Q: What does DFT (r2SCAN) give for AuPt8La3 (R3m, no. 160)?
A: The K0 is 153 GPa.

Task: estimate the DFT (r2SCAN) result for monoclinic Al2SrO4.
Answer: K0 87 GPa